DFT results

| formula | case | functional | remark | result |
|---|---|---|---|---|
| Te(NCO)⁺ + NCO⁻ channel in the electron-impact ion-pair dissociation of gas-phase Te(NCO)2 | - | ωB97M-V//ωB97X-D3(BJ) | not checked against measurements | thermochemical threshold energy at 0 K 7.71 eV |
| O vacancy near the amorphous Al2O3/amorphous InGaZn4O7 interface | site in the amorphous Al2O3 film, 0.2 Å off interface 1, bonds to 1 aluminum, 1 gallium and 2 zinc | HISS | one site in one model; a metastable level in HSE06; a nearby site is lower; a lower state of another sort isn't counted; not converged with the cell's size; the same calculation in HSE06 missed its lab check | transition level above valence band of amorphous InGaZn4O7 (+1/0) 2.94 eV |
| monoclinic (P21/c) HfO2 with Sm on 18.8% of the cation sites and compensating vacancies on 4.69% of the O sites | stress-free, one quasi-random Hf26Sm6O61 cell | DFT (r2SCAN) | not checked against measurements | mean optical permittivity 4.42 |
| gaseous Ga(Me-amd)⁻ | doublet, rearranged, anion of: (N,N'-dimethylacetamidinato)gallium | ωB97X-D3(BJ) | the ion is at best metastable | Hirshfeld charge on the Ga atom -0.35 e; Hirshfeld spin population on the Ga atom 0.80 |
| gaseous SnMe3I⁺ | doublet, cation of: iodotrimethyltin | ωB97X-D3(BJ) | - | zero-point energy 2.981 eV |
| the gas-phase dissociative ionization e⁻ + Pt(CO)3(NH3) → Pt(CO)2(NH3)⁺ + CO + 2 e⁻ | - | B2GP-PLYP-D3(BJ)//ωB97X-D3(BJ) | not checked against measurements | thermochemical threshold energy at 0 K 8.36 eV |
| gaseous Zr(OEt)4 | name: tetraethoxozirconium | ωB97M-V//ωB97X-D3(BJ) | - | O 2p share of the orbital emptied by vertical ionization 75 %; H 1s share of the orbital emptied by vertical ionization 15 %; C 2p share of the orbital emptied by vertical ionization 8 %; root-mean-square radius of the orbital emptied by vertical ionization 2.4 Å |
| bare Pt(111) slab | tetrakis(dimethylamido)hafnium adsorbed on a full inhibitor layer of aniline (bound by aniline → aniline*; 1.8 per nm²), less one molecule per cell,, 1.67 nm² periodic slab, gas held at 10 Pa | transition-state theory on optB88-vdW//r2SCAN+rVV10 | not checked against measurements; with estimated vibrations | log10 of the equilibrium fractional coverage by the intact molecule, ignoring reactions (250 °C) 0.0 |
| amorphous InGaZnO4 | In atom (bonded to 5 O; 3.83 Å from the defect) at interstitial H (charge -1; as a hydroxyl; nearest metals Zn at 2.4 Å, Ga at 2.4 Å, Zn at 2.7 Å, In at 3.1 Å and In at 3.3 Å) | LAK on r2SCAN geometries | such values missed their lab check, which had only other elements; a learned potential made the glass; metals trap two of the electrons, and in HSE06 such forms are almost never as stable as charge +1; includes a lasting rearrangement of the glass; the sign means little, as η is near 1 | quadrupole coupling C_Q of ¹¹⁵In 117 MHz |
| diffusion of the Si vacancy along the coincidence interface of tetragonal MoSi2(110) with two sheets of graphene | 4:13 coincidence cell, 13.9° rotation, graphene strained 2.1% and 1.8% | r2SCAN+rVV10 | the same calculation in r2SCAN missed its lab check; an idealized interface | segregation energy from the same defect in bulk MoSi2 (negative if bound) -1.73 eV |
| SiH(ads) on tetragonal WSi2(112), Si termination | A = 1.24 nm² | optB88-vdW//rev-vdW-DF2 | not checked against measurements; the surface itself rearranges | mean formation energy per adsorbate (2.4 per nm², against SiH4(g) and H2(g)) -0.26 eV; mean formation energy per adsorbate (4.8 per nm², against SiH4(g) and H2(g)) -0.26 eV; mean formation energy per adsorbate (10.5 per nm², against SiH4(g) and H2(g)) -0.17 eV; mean formation energy per adsorbate (12.1 per nm², against SiH4(g) and H2(g)) -0.13 eV |
| amorphous In-Zn oxide (In:Zn = 2:1) | O atom (bonded to 3 Zn; to 1 In and 3 Zn without the defect; 1.92 Å from the defect) at interstitial H (charge -1; as a hydroxyl; nearest metals Zn at 2.2 Å, In at 2.6 Å, Zn at 2.9 Å, In at 3.1 Å and In at 3.1 Å) | DFT (r2SCAN) | such values missed their lab check; a learned potential made the glass; the structure isn't a minimum in HSE06; it may ionize in a larger cell; metals trap two of the electrons, and in HSE06 such forms are almost never as stable as charge +1; includes a lasting rearrangement of the glass | quadrupole coupling C_Q of ¹⁷O 3.38 MHz; field-gradient asymmetry η 0.38 |